DFT results

Q: What does TASK give for missing O atom near the interface of amorphous La2O3 with amorphous SiO2 (0.5 Å into the amorphous La2O3 from interface 1, at a site bonded to 2 La + 1 Si) (remark: one site in one model; the glass itself may hold the carrier; a nearby site is lower; a lower state of another sort isn't counted; not converged with the cell's size; a lower structure may be missing; the same calculation in HSE06 missed its lab check)?
A: The thermodynamic transition level ε(+2/+1) relative to the valence band maximum of amorphous La2O3 is 0.54 eV.

Q: What does HISS give for an O vacancy near the interface of amorphous La2O3 on amorphous HfO2 (1.3 Å into the amorphous HfO2 from interface 1, at a site bonded to 3 Hf + 1 La) (remark: one site in one model; the glass itself may hold the carrier; the defect moves or rebonds away from this site; a lower structure may be missing; the same calculation in HSE06 missed its lab check)?
A: The thermodynamic transition level ε(+2/0) relative to the valence band maximum of amorphous La2O3 is 4.42 eV.